Within r2SCAN+rVV10, the etch step (*O)2SnF2 + HF(g) + H2O(g) → (*O)SnF3···*OH + H2O(g) (HF adding across the Sn-O back bond, with H2O as the proton's relay; once the site has reacted with 1 HF; Sn in place of the reacting Si atom; the site also has a dative bond to *OH) on α-cristobalite SiO2(101) with 4.9 single silanols per nm² (1.63 nm² cell) is found to have a calculated gap of the thin slab with its surface states (before the step) of 4.83 eV and a calculated gap of the thin slab with its surface states (after the step, with any gaseous product gone) of 5.45 eV.
The reaction Si3H8(g) + H* → Si2H5* + SiH4(g) (exchange with a surface group; the molecule's Si atom gives one of its own H atoms to the leaving group, and takes the surface's) at a surface Si atom on Si(111) covered with adsorbed hydrogen (in-plane supercell area of 1.15 nm²) was studied in HSE06-D3(BJ)//r2SCAN+rVV10 (remark: its k-points omit Γ, so the gap may be too wide; the saddle covers only part of the step), where its calculated gap of the thin slab with its surface states (at the transition state) equals 1.68 eV.